Cs6PtGa4S10 (space group Immm) was studied in r2SCAN, where its V/N equals 32.7 Å³/atom. GeTiY(001) surface (space group #129) was studied in PBEsol, where its work function φ equals 2.93 eV. Within rev-vdW-DF2, magnesium thioaluminate (MgAl2S4) (space group #166) is found to have an E_form of -1.26 eV/atom. O2RbSc(0001) surface (space group #194) was studied in r2SCAN, where its ionisation energy I at the semilocal level equals 1.25 eV and its EA (semi-local DFT) equals -2.77 eV. BiPd4(0001) surface (space group #166) was studied in the study of adsorption in HSE06+D4 (starting from r2SCAN's structures), where its H adsorption energy (HSE06+D4) equals -0.82 eV, its S adsorption energy (HSE06+D4) equals -0.85 eV and its E_ads(H) − E_ads(S) (HSE06+D4) equals 0.03 eV. Within r2SCAN, ordered AlAs0.2P0.8(110) surface (space group #36) is found to have a surface energy σ of 0.91 J m-2. CaNi3Rh2 (space group #191) was studied in r2SCAN, where its calculated energy band gap equals 0.00 eV. B8C8Nd7S2SeTe2 (space group #1) was studied in r2SCAN+rVV10, where its shear modulus μ equals 74 GPa and its Young's modulus equals 180 GPa. Within r2SCAN+rVV10, Cu4TiS4 (space group I-42m) is found to have an E_form of -0.72 eV/atom. KMo3Se3(31-40) surface (space group #176) was studied in r2SCAN+rVV10, where its work function φ equals 3.51 eV. Within r2SCAN, Co4IrPt4 (space group #12) is found to have a density of 16.50 g cm⁻³, a cohesion energy of 5.46 eV/atom and a density of states at the Fermi level of 0.839 per eV per atom. Mg3MoO6 (space group #146) was studied in r2SCAN, where its Li insertion capacity equals 99 mAh/g. Na4O5Te(11-1) surface (space group #2) was studied in r2SCAN, where its E_vac − E_VBM equals 4.92 eV. Cs2Ge4Nb2O15Rb2 (space group #5) was studied in r2SCAN, where its density equals 4.41 g cm⁻³, its energy relative to competing phases equals 43 meV per atom and its cohesion energy equals 5.15 eV/atom. Mo4Ta3W5(010) surface (space group #12) was studied in r2SCAN, where its surface energy σ equals 3.23 J m-2. Within r2SCAN, MoNaO24Y12Zr2 (space group #148) (remark: the magnetic order is undecided) is found to have a net magnetic moment μ of 0.07 μB/atom.